First-principles data

When Al(N(CH3)2)F2 adsorbate on RuAl(110) with mixed Al/Ru termination is calculated with detailed balance with unit sticking on optB88-vdW//rev-vdW-DF2 (remark: the same calculation in rev-vdW-DF2 missed its lab check on binding energies), the base-10 logarithm of the desorption rate constant in s⁻¹ at 200 °C is -6.1, the base-10 logarithm of the desorption rate constant in s⁻¹ at 300 °C is -1.9 and the base-10 logarithm of the desorption rate constant in s⁻¹ at 400 °C is 1.0.